Computed values

ScZn2 (space group I4_1/amd), (001) surface, 5.9-Å-thick slab / GGA-PBE / mean NN distance: 2.740 Å / z_max − z_min of the slab's atomic positions: 3.876 Å / shortest nearest-neighbor distance: 2.674 Å
Cd2SSe (space group P3m1) / GGA-PBE / volume per atom: 27.9 Å3/atom